## ScHSSe (Cmc21), +3% biaxial strain in the (010) plane
r2SCAN+D3(BJ) results
reciprocal of the direction-averaged inverse hole effective mass: 0.709 m₀
median energy of optical excitations: 5.149 eV
energy relative to the unstrained structure: 12.59 meV per atom
avg. in-plane stress (+ = tension): 3.049 GPa

## Ta2AgNaN4 (No. 1), external pressure of 4 GPa
DFT (r2SCAN) results
reciprocal of the direction-averaged inverse hole effective mass: 1.339 m₀

## KFr3Br4 (No. 65), under uniaxial strain of -1.5% in the [010] direction
DFT (PBEsol) results
remark: doubtful
reciprocal of the direction-averaged inverse hole effective mass: 1.121 m₀

## C5H6IN3O2 (No. 19)
rVV10 results
remark: doubtful
reciprocal of the direction-averaged inverse hole effective mass: 8.659 m₀

## C34H16 (No. 14)
rVV10 results
reciprocal of the direction-averaged inverse hole effective mass: 2.541 m₀

## SeS (No. 1), external pressure of 1.5 GPa
DFT-LDA results
remark: doubtful
reciprocal of the direction-averaged inverse hole effective mass: 0.488 m₀

## monoclinic benzene (C6H6)
rVV10 results
remark: doubtful
reciprocal of the direction-averaged inverse hole effective mass: 2.515 m₀

## Hf2ZrBaO7 (No. 5), constrained to the BaZrTi2O7 lattice
DFT (r2SCAN) results
remark: doubtful
reciprocal of the direction-averaged inverse hole effective mass: 2.273 m₀

## C10H8As3O6Ta (C2)
r2SCAN+D3(BJ) results
remark: doubtful
reciprocal of the direction-averaged inverse hole effective mass: 5.933 m₀

## Be4CsAs3 (No. 123), under uniaxial strain of +1.5% in the [001] direction
GLLB-SC results
reciprocal of the direction-averaged inverse hole effective mass: 0.311 m₀

## Cs6OSe2 (No. 164), constrained to the Rb6OSe2 lattice
DFT (PBEsol) results
remark: doubtful
reciprocal of the direction-averaged inverse hole effective mass: 1.131 m₀

## C5H9Br4Hg2NO2 (No. 1)
r2SCAN+D3(BJ) results
remark: doubtful
reciprocal of the direction-averaged inverse hole effective mass: 1.627 m₀

## Zn2CaO3 (No. 59)
vdW-DF3-opt1 results
remark: doubtful
reciprocal of the direction-averaged inverse hole effective mass: 1.298 m₀

## Al2Ag2SeS3 (No. 5)
DFT (PBEsol) results
reciprocal of the direction-averaged inverse hole effective mass: 0.555 m₀
polycrystalline shear modulus in the Voigt-Reuss-Hill approximation: 19.73 GPa
Young's modulus E in the Hill approximation: 54.13 GPa
polycrystalline Poisson's ratio ν (Hill average): 0.372
longitudinal sound velocity v_l (polycrystalline): 4.742 km s⁻¹

## SrBa3Ti4O12 (Amm2)
DFT (PBEsol) results
remark: doubtful
reciprocal of the direction-averaged inverse hole effective mass: 1.144 m₀

## Bi2Au3KRb2 (No. 166), applied [0001]–[11-20] shear of +1.5%
DFT (PBEsol) results
remark: doubtful
reciprocal of the direction-averaged inverse hole effective mass: 0.372 m₀

## AlN (No. 225), under uniaxial strain of -1% in the [110] direction
DFT (PBEsol) results
reciprocal of the direction-averaged inverse hole effective mass: 0.593 m₀
energy relative to the unstrained structure: 1.520 meV per atom
uniaxial stress (tension positive): -5.771 GPa

## HfZrAl4O10 (No. 38)
DFT (r2SCAN) results
reciprocal of the direction-averaged inverse hole effective mass: 1.138 m₀

## SrScAgTe3 (P21/m)
optPBE-vdW results
reciprocal of the direction-averaged inverse hole effective mass: 0.311 m₀

## HfScNO2 (No. 24), -1% isotropic strain within the (001) plane
DFT (PBEsol) results
reciprocal of the direction-averaged inverse hole effective mass: 0.951 m₀
energy relative to the unstrained structure: 3.335 meV per atom
avg. in-plane stress (+ = tension): -4.242 GPa

## Ta2O5 (No. 55), under uniaxial strain of -1% in the [100] direction
DFT (r2SCAN) results
remark: doubtful
reciprocal of the direction-averaged inverse hole effective mass: 4.492 m₀

## Xe (Fm-3m), at 4.5 GPa
rVV10 results
reciprocal of the direction-averaged inverse hole effective mass: 0.727 m₀

## Bi2Sr3 (No. 167)
DFT (PBEsol) results
reciprocal of the direction-averaged inverse hole effective mass: 0.221 m₀
polycrystalline shear modulus in the Voigt-Reuss-Hill approximation: 7.79 GPa
Young's modulus E in the Hill approximation: 21.10 GPa
energy relative to the R-3 phase: 108.2 meV per atom
polycrystalline Poisson's ratio ν (Hill average): 0.353

## La2GeBr2 (No. 164)
LDA+SOC results
remark: doubtful: the gap is so narrow that the bands may be inverted
reciprocal of the direction-averaged inverse hole effective mass: 0.799 m₀